First-principles data

Task: estimate the PBEsol result for phosphorus as an impurity at the Σ = 11 (113) symmetrical tilt boundary about [1-10] in b.c.c. molybdenum (1.01 solute atoms per nm²) (remark: the same calculation in r2SCAN missed its lab check).
Answer: segregation energy from its most stable site in bulk Mo (negative if bound) (most stable site) -2.04 eV